Simulation summary

[RPBE ΔSCF on r2SCAN+rVV10 geometries] bare Ru(0001) surface, C atom (in C8H10O2Ru; bonded to 3 C and Ru; one of 2 alike) of the adsorbed product of the step Ru(dmbd)(CO)3 → Ru(dmbd)(CO)2* + CO* (dmbd = 2,3-dimethylbutadiene), adsorbate coverage of 0.99 per nm² (remark: its lab check passed, but had no case like this; the product may have lower forms; a charge-transfer final state, so the main line may lie higher): C 1s BE (vs. E_F, one-point calibration to experiment) = 284.59 eV
[PBEsol (partly with r2SCAN force constants) + T-matrix and Boltzmann transport] ZnInGaO₄ (R3m, rhombohedral), O vacancy, orientationally averaged, ordered configuration, Ga1Zn3-coordinated O site, defect charge +2, scattering by free carriers not included (remark: the same calculation in r2SCAN missed its lab check on dopants that give free carriers; the defect's scattering is probably a little low; the real, disordered material conducts heat much less well; a lower structure may have been missed; this charge state may not be the stable one): critical defect density n_c for a 10% loss of lattice thermal conductivity (LTC) at 300 K = 2.3e+19 per cm³, critical defect density n_c for a 50% loss of lattice thermal conductivity (LTC) at 300 K = 5.1e+20 per cm³
[LDA on r2SCAN+rVV10 geometries] substrate-free ZrO₂ film 2 cation layers thick, cut parallel to the (211) plane of the antipolar Pbca crystal, pristine surface, indexed using lattice parameters 10.1, 5.3 and 5.1 Å (remark: not checked against measurements; it may have no barrier to the lower form; only metastable): surface formation energy (mean of both faces) = 1.43 J/m2, E − E(bulk monoclinic P21/c) = 1041.6 meV per cation, absolute electrostatic potential energy difference between the vacuum regions on either side of the slab = 0.00 eV
[harmonic transition-state theory on RPBE//rev-vdW-DF2] fragmentation of surface-bound Al(iPr-amd)(CH₃) into Al(CH₃) and iPr-amd adsorbates on the (110) face of CoAl (Al/Co-terminated), iPr-amd: N,N'-diisopropylacetamidinate: log10 of the forward rate constant in s⁻¹ at 200 °C = -0.9, log10 of the forward rate constant in s⁻¹ at 300 °C = 1.1, log10 of the forward rate constant in s⁻¹ at 400 °C = 2.6, log₁₀(k_−1/s⁻¹), reverse step, per site with θ = 1 for each reacting adsorbate, T = 300 °C = 5.5
[LDA] AbbA BcA stacking configuration of the parallel HfS₂-on-GaS bilayer, site order bottom to top, uppercase = anion, coherently strained layers (remark: not checked against measurements): distance from the top atomic plane of the lower layer to the bottom atomic plane of the upper layer = 2.909 Å, dipole potential step (upper vacuum relative to lower vacuum) = -62.0 mV, interlayer shear mode (SM) frequency for rigid layers = 17.1 cm-1, rigid-layer breathing mode frequency = 33.5 cm-1
[r2SCAN (VASP)] Al₃Sc (Pm-3m, cubic), Al substituting for Sc at the (111) antiphase boundary, displacement vector 1/2[1-10]: defect relaxation volume away from the fault, in the bulk-like region = -1.2 Å^3
[HSE06-D3(BJ)//r2SCAN+rVV10] Si0.5Ge0.5(100)-(2×1), with one H on each dimer atom, Mo(CO)6 adsorbed, 1.22 nm² cell (remark: not checked against measurements; one random arrangement of the alloy): adsorption energy for molecular (undissociated) adsorption, negative if favorable = -0.57 eV
[transition-state theory on ωB97M-V//r2SCAN+rVV10] amorphous Al2O3 with 7.2 OH per nm², reaction Si3H8 → SiH(SiH3)2* + H*, 1.11 nm² cell, gas at 10 Pa (remark: r2SCAN+rVV10 missed its lab check on sticking probabilities; a higher saddle may lie on the way; includes a surface proton's move; one patch of a glass that a learned potential made; the slab has a lower form; with estimated vibrations): lg(k/s⁻¹) for the reaction starting from the adsorbed state, 250 °C = -3.9
[r2SCAN] GaSb (F-43m, cubic), Sn replacing Ga at the coherent twin interface with (111) twin plane, rotation-type twin, total supercell charge +1 (remark: not checked against measurements): dopant segregation energy at the site closest to the fault plane, taken from the side of the polar fault with the lower dopant energy, negative values meaning segregation is favored = -0.033 eV
[r2SCAN] a-InGaO (In:Ga = 1:1), O atom (bonded to 3 Ga at 1.83 to 1.94 Å), pristine structure from quench run 2 (remark: such values missed their lab check; a learned potential made the glass): oxygen-17 quadrupolar coupling C_Q = 5.43 MHz, η (EFG) = 0.32
[transition-state theory on HSE06-D3(BJ)//r2SCAN+rVV10] methylated amorphous SiO2 (a model of SiOCH), with 2.8 Si-CH3 and 1.4 OH per nm², RuO4 adsorbed on a full inhibitor layer of 1,3-dimethylimidazol-2-ylidene (bound by IMe + H* → C5H9N2*; 0.7 per nm²), 1.45 nm² cell (remark: not checked against measurements; one patch of a glass that a learned potential made; the slab may have a lower form; with estimated vibrations): Arrhenius desorption activation energy of the intact molecule at 250 °C = 0.37 eV, log10 of the molecular desorption rate constant in s⁻¹ at 150 °C = 11.0, log10 of the molecular desorption rate constant in s⁻¹ at 250 °C = 11.9, log10 of the molecular desorption rate constant in s⁻¹ at 350 °C = 12.4
[PBE0-D3(BJ)//ωB97X-D3(BJ)] gas-phase dissociation cyclohexene → C6H9 (SMILES [CH]1C=CCCC1) + H (remark: not checked against measurements): bond strength (BDE, 0 K) = 3.34 eV
[r2SCAN ΔSCF on r2SCAN+rVV10 geometries] bare TiO₂ anatase (101) surface, O atom (in MoO2; bonded to Mo, and to Ti of the surface) of the adsorbed product of the step MoO2Cl* → MoO2* + Cl* (earlier: MoO2Cl2 dissociates at its bond to Cl), adsorbate coverage of 0.86 per nm² (remark: its lab check passed, but had no case like this; the product may have lower forms): BE(O 1s) relative to E_vac of the surface prior to adsorption (single-line experimental calibration) = 535.84 eV, O 1s core-level shift with respect to the substrate line = 0.26 eV, O 1s BE shift from the substrate line (initial-state part only) = 0.06 eV, screening component of the substrate-referenced oxygen 1s binding-energy shift = 0.20 eV
[r2SCAN + Boltzmann transport with a constant mean free path] LiRuIn₂ (Fm-3m, cubic), geometry optimized at the r²SCAN level (remark: not checked against measurements): [ρ(B) − ρ(0)]/ρ(0) (orbital, B ⊥ J, mean of three axes, Bλ = 100 T nm) = 0.39 %, [ρ(B) − ρ(0)]/ρ(0) (orbital, B ⊥ J, mean of three axes, Bλ = 1000 T nm) = 16 %, longitudinal orbital magnetoresistance Δρ/ρ at Bℓ = 100 T nm, averaged over three axes = 0.22 %, longitudinal orbital magnetoresistance Δρ/ρ at Bℓ = 1000 T nm, averaged over three axes = 7.8 %
[r2SCAN+rVV10] Gd-substituted wurtzite GaN (33.3% cation-site substitution), (0001) layer biaxially strained by +1%, one Ga₃₂Gd₁₆N₄₈ quasirandom cell, no configurational averaging (remark: this method missed its lab check): optical dielectric constant normal to the c-axis = 6.31, ε_∞ parallel to c = 6.30
[rev-vdW-DF2] Ir(acac)3 adsorbed on Ir(111) precovered with 23.6 B per nm², 1.61 nm² cell, acac: acetylacetonate (remark: this method missed its lab check on clean surfaces; the search may have missed a lower arrangement of the layer): energy of adsorption (negative = exothermic) = -1.70 eV, ΔΔE_ads vs. clean surface (positive = weaker binding) = 0.52 eV